Computed values

Calculations on HfNb3Co8Cu4 (Pm-3m) with SevenNet-l3i5 (machine-learned potential) yield a formation energy from the elements of -0.14 eV per atom.
With TM, we obtain for Hf₂VRu (P4/mmm) (remark: not the ground state) a formation energy from the elements of -0.32 eV per atom.
Calculations on TaNbMo2 (Pmmm) with MACE-MPA-0 (machine-learned potential) yield a formation energy from the elements of -0.09 eV per atom.
With r²SCAN, we obtain for PbAgTeF (P4/nmm) a formation energy from the elements of -1.11 eV per atom.